Computed values

MACE-MPA-0 (machine-learned potential) predicts that the ScInO3 (11-20) surface (space group R3c, no. 161) (10.8 Å slab) has a surface formation energy of 1.32 J m-2.